DFT results

PBEsol ΔSCF on r2SCAN+rVV10 geometries run on fluorine-terminated m-HfO2(001) with a bridging F density of 7.6 nm⁻², Si atom (bonded to 4 F, and to O of the surface) of intact adsorbed SiF4, surface coverage 0.95 nm⁻² (remark: its lab check passed, but had no case like this; one of several forms of this termination; the surface is metastable, as it has a lower form; at best metastable, as a reacted form is lower) finished: core-level Si 2p3/2 binding energy (from the vacuum level of the adsorbate-free surface, calibrated to one measured line) = 109.45 eV